Simulation summary

Formula; System; Method; Remark; Result
plasma-free ALD of TiSi on the Si-terminated (210) face of TiSi (axes ordered b < c < a) with sequential Ti(N(CH₃)₂)4, SiCl₄ and H₂ pulses; doses: 10 Pa for 2 s then 100 Pa for 10 s then 100 Pa for 10 s, with 5 s purges; a mean-field microkinetic model on optB88-vdW//rev-vdW-DF2 (worse than guessing on published processes); "this model missed its lab check; growth from the precursor alone may be false; the model has no sink for the precursor's carbon, so any that stays limits growth; saturation is unsure, as dense layers rebuild the surface; self-limited growth, off the film's composition; the precursor alone deposits more if its residues can form a compound; growth that counts as self-limited may still rise with the dose"; "net growth per cycle (GPC) of Si at 300 °C 0.24 atoms/nm²; net growth per cycle (GPC) of Ti at 300 °C 11 atoms/nm²"
thermal ALD of TiSi₂ by sequential TiI₄ and then SiH₂I₂ exposures on Si/Ti-terminated C54-type TiSi₂(131) (axes ordered a < b < c); doses: 10 Pa for 2 s then 100 Pa for 10 s, with 5 s purges; a mean-field microkinetic model on optB88-vdW//rev-vdW-DF2 (worse than guessing on published processes); "this model missed its lab check; some by-products' volatility is assumed; saturation is unsure, as dense layers rebuild the surface; no growth of TiSi2; that may be false, as this functional puts deposition too far uphill"; "net growth per cycle (GPC) of Si at 100 °C 0.00 atoms/nm²; net growth per cycle (GPC) of Ti at 100 °C 0.00 atoms/nm²; net growth per cycle (GPC) of Si at 200 °C 0.00 atoms/nm²; net growth per cycle (GPC) of Ti at 200 °C 0.00 atoms/nm²; net growth per cycle (GPC) of Si at 300 °C 0.030 atoms/nm²; net growth per cycle (GPC) of Ti at 300 °C 0.015 atoms/nm²"